{"compound": "Ag4SiGeTe6", "space_group": "Cm", "method": "vdW-DF2", "remark": "doubtful: it includes the strain energy of another functional's geometry", "energy of mixing from Ag2GeTe3 and Ag2SiTe3 in the Imm2 structure [meV/atom]": -2.462}